{"compound": "Co₂WN₃", "space_group": "Cmc2₁, orthorhombic", "method": "r²SCAN", "density [g/cc]": 8.41, "signed distance to the hull of all other phases (positive above) [meV per atom]": 153, "cohesive energy per atom [eV/atom]": 5.37, "density of states at the Fermi level [per eV per atom]": 0.21}
{"compound": "zinc-blende indium mononitride", "method": "r²SCAN", "net magnetic moment μ [Bohr magnetons per atom]": 0.0}
{"compound": "MnFe₃(001) surface", "space_group": "P4/mmm, tetragonal", "system": "slab: large", "method": "r²SCAN", "nitrogen adsorption energy calculated with the r²SCAN functional [eV]": -1.76, "oxygen adsorption energy calculated with the r²SCAN functional [eV]": -1.56, "E_ads(N) − E_ads(O) (r2SCAN) [eV]": -0.20}
{"compound": "LiRe₂Al", "space_group": "P4mm, tetragonal", "method": "GGA-PBEsol", "volume [Å³ per atom]": 14}
{"compound": "Y₂CuSi", "space_group": "R3m, rhombohedral", "method": "r2SCAN+rVV10", "volume [Å³ per atom]": 24}
{"compound": "Ni2RhSi6", "space_group": "I4/mmm", "system": "interstitial H", "method": "r²SCAN", "binding energy of a single interstitial H atom [eV]": -1.38, "ΔV_rel(H_i) [Å3]": 3.3, "ΔM_tot of the cell on adding one H atom [μ_B]": 0.00}
{"compound": "TiSnB₂O₃N₂", "space_group": "P312, trigonal", "method": "r²SCAN", "volume [Å³ per atom]": 15}
{"compound": "SrAg₂GeS₄", "space_group": "P3₂21, trigonal", "method": "HSE06+D3", "heat of formation [eV/atom]": -0.8}
{"compound": "pentavanadium octasulfide", "space_group": "P2/m, monoclinic", "system": "without spin polarization", "method": "r²SCAN", "calculated band gap Eg [eV]": 0.0}
{"compound": "Nd₃BeAlS₇", "space_group": "P6₃, hexagonal", "method": "DD-r2SCANH", "remark": "4f levels left out", "offset of the lowest direct gap above the band gap computed with DD-r²SCANH [eV]": 0.19}
{"compound": "TlZr₂AsSe₂", "space_group": "R3m, rhombohedral", "method": "r2SCAN+rVV10", "heat of formation [eV/atom]": -1.3}
{"compound": "Sc2C", "space_group": "Fd-3m", "method": "r²SCAN", "B0 [GPa]": 89}